First-principles data

| Formula | Functional | Remark | Result |
|---|---|---|---|
| single Ir adatom on Cu(100) with both in-plane lattice constants reduced by 3% | RPBE | not checked against measurements | minimum activation energy for surface diffusion by hopping 1.004 eV; Ea (exchange mechanism, adatom with surface atom) 0.701 eV |
| lone rhodium adatom on monolayer MoS2 | rev-vdW-DF2 | the same calculation in r2SCAN+rVV10 missed its lab check on barriers | minimum activation energy for surface diffusion by hopping 0.788 eV |
| individual molybdenum adatom on a two-monolayer pseudomorphic iridium film on Ru(0001) | RPBE | not checked against measurements; the added element's arrangement is assumed | minimum activation energy for surface diffusion by hopping 0.605 eV |
| a single Co adatom on monolayer MoTe2 | DFT-PBEsol | the same calculation in r2SCAN+rVV10 missed its lab check on barriers; the adatom is metastable, as it's lower once it enters or rearranges the surface; assumes that the spin changes freely along the path | minimum activation energy for surface diffusion by hopping 1.368 eV |
| a single Mo adatom on two layers of pseudomorphic Ag on W(110) | RPBE | not checked against measurements; the added element's arrangement is assumed | minimum activation energy for surface diffusion by hopping 0.226 eV; Ea (exchange mechanism, adatom with surface atom) 0.446 eV |
| one Ru atom adsorbed on the Ta(110) slab with an applied equibiaxial tensile strain of 3% | r²SCAN+rVV10 | not checked against measurements | minimum activation energy for surface diffusion by hopping 0.721 eV |
| Ir monomer on bare TiN(100) | RPBE | the same calculation in r2SCAN+rVV10 missed its lab check on barriers; the program warned about an electronic state | minimum activation energy for surface diffusion by hopping 0.441 eV |
| single Ru adatom on a pseudomorphic Ru monolayer on Mo(110) | RPBE | not checked against measurements; a lower route may have been missed; it may sink or react before it hops; probably depends on the cell's size; the added element's arrangement is assumed | minimum activation energy for surface diffusion by hopping 1.106 eV; adatom migration barrier for hopping in the second most favourable direction 1.108 eV; Ea (exchange mechanism, adatom with surface atom) 0.263 eV |
| Rh monomer on bare GaN(10-10) | r²SCAN+rVV10 | this method missed its lab check on barriers; the search for paths was incomplete | minimum activation energy for surface diffusion by hopping 0.175 eV; adatom migration barrier for hopping in the second most favourable direction 0.977 eV |
| P monomer on Co(0001) | r²SCAN+rVV10 | this method missed its lab check on barriers; the program warned about an electronic state | minimum activation energy for surface diffusion by hopping 0.092 eV |
| one platinum atom adsorbed on the bare (0001) face of β-phase Si3N4 | HSE06//r²SCAN+rVV10 | the same calculation in r2SCAN+rVV10 missed its lab check on barriers; the surface is metastable, as it has a lower form | minimum activation energy for surface diffusion by hopping 2.031 eV |
| Mo monomer on Ir(110) | r²SCAN+rVV10 | this method missed its lab check on barriers; the program warned about an electronic state; the slab's magnetism may be an artefact | minimum activation energy for surface diffusion by hopping 0.799 eV; adatom migration barrier for hopping in the second most favourable direction 1.661 eV; Ea (exchange mechanism, adatom with surface atom) 0.890 eV |
| one Ru atom adsorbed on the Rh(111) slab with an applied equibiaxial tensile strain of 1.5% | r²SCAN+rVV10 | not checked against measurements; functionals disagree on its spin; the slab's magnetism may be an artefact | minimum activation energy for surface diffusion by hopping 0.170 eV |
| Ru on 1L 1T-HfS2 (one adsorbed atom) | r²SCAN+rVV10 | this method missed its lab check on barriers; a lower route may have been missed | minimum activation energy for surface diffusion by hopping 1.315 eV |
| lone tungsten adatom on monolayer MoSe2 | DFT-PBEsol | the same calculation in r2SCAN+rVV10 missed its lab check on barriers; the adatom is metastable, as it's lower once it enters or rearranges the surface; it may sink or react before it hops | minimum activation energy for surface diffusion by hopping 0.605 eV |
| a single Co adatom on Al(111) | r²SCAN+rVV10 | this method missed its lab check on barriers; functionals disagree on its spin | minimum activation energy for surface diffusion by hopping 0.118 eV |